Task: estimate the PET-MAD (a learned potential) result for the Ru (11-24) grain boundary with S at interstitial site 2.
Answer: mean segregation energy ΔE_seg per point defect -1.02 eV, boundary energy γ 1.19 J m-2 and excess volume per unit grain boundary area 0.695 angstrom

Task: estimate the PET-MAD (a learned potential) result for the Σ = 11 (113) boundary in copper with sulfur on the large-volume substitutional site and the small-volume site vacant in a supercell 2 times the base cell.
Answer: mean segregation energy ΔE_seg per point defect -0.247 eV and excess volume per unit grain boundary area 1.24 angstrom

Q: What does r²SCAN (relaxing) give for a (10-13) grain boundary in Ru with its roomy atom taken out?
A: The mean segregation energy ΔE_seg per point defect is -0.241 eV, the excess volume per unit grain boundary area is 0.683 angstrom and the specific resistance is 0.6932 fΩ m².

Q: What does PET-MAD (a learned potential) give for a Σ19(116) grain boundary in Ir, second form, with its tight atom taken out, in a 2-fold cell?
A: The mean segregation energy ΔE_seg per point defect is -0.942 eV, the boundary energy γ is 1.75 J m-2 and the excess volume per unit grain boundary area is 0.319 angstrom.

Task: estimate the PET-MAD (a learned potential) result for the Mo Σ5(310) GB with two C interstitials (sites 1 and 3).
Answer: mean segregation energy ΔE_seg per point defect -1.22 eV, boundary energy γ -0.849 J m-2 and excess volume per unit grain boundary area 0.715 angstrom

Q: What does PET-MAD (a learned potential, grain ang: 20, relaxed ang: 15) give for the Σ3(112) GB in Cu with a vacancy at its large-volume site?
A: The mean segregation energy ΔE_seg per point defect is -1.06 eV, the boundary energy γ is 0.781 J m-2 and the excess volume per unit grain boundary area is 0.122 angstrom.

Task: estimate the r2SCAN result for Cu Σ5(310) GB (C_i at site 2, C_Cu at the expanded site, S_Cu at the compressed site).
Answer: mean segregation energy ΔE_seg per point defect -1.18 eV, boundary energy γ -1.85 J m-2 and excess volume per unit grain boundary area 2.00 angstrom

Q: What does r2SCAN give for the Ru (21-30) grain boundary with C at interstitial site 1?
A: The mean segregation energy ΔE_seg per point defect is -1.49 eV, the boundary energy γ is 1.09 J m-2 and the excess volume per unit grain boundary area is 0.350 angstrom.

Q: What does PET-MAD (a learned potential) give for a Σ13(134) Cu grain boundary with O substituted at the loose site and a vacancy at the tight site?
A: The mean segregation energy ΔE_seg per point defect is -0.824 eV, the boundary energy γ is 0.686 J m-2 and the excess volume per unit grain boundary area is 0.691 angstrom.

Task: estimate the PET-MAD (a learned potential) result for the F-doped Rh Σ3(111) GB (open and compact sites both substituted, 3-fold cell).
Answer: mean segregation energy ΔE_seg per point defect -0.546 eV, boundary energy γ -0.899 J m-2 and excess volume per unit grain boundary area 1.33 angstrom

Task: estimate the PET-MAD (a learned potential) result for a Σ9(221) grain boundary in Cu with O at interstitial site 1 and S at the tight substitutional site.
Answer: mean segregation energy ΔE_seg per point defect -0.536 eV, boundary energy γ -0.0208 J m-2 and excess volume per unit grain boundary area 1.28 angstrom

Q: What does r²SCAN (on a learned potential's structure, mesh ang: 32) give for the vacancy-containing Mo Σ9(114) GB (host atom missing from the site with small free volume)?
A: The mean segregation energy ΔE_seg per point defect is -3.08 eV and the boundary energy γ is 2.13 J m-2.

Task: estimate the r2SCAN result for a Σ3(112) grain boundary in Mo with O in hole 1 and O in hole 2 and S for its tight atom, in a 2-fold cell.
Answer: mean segregation energy ΔE_seg per point defect -1.36 eV, boundary energy γ -2.01 J m-2 and excess volume per unit grain boundary area 1.10 angstrom

Q: What does PET-OMATPES (a learned potential) give for the cobalt Σ5(210) boundary with an interstitial boron impurity at site #1?
A: The mean segregation energy ΔE_seg per point defect is -2.44 eV, the boundary energy γ is -1.34 J m-2 and the excess volume per unit grain boundary area is 0.442 angstrom.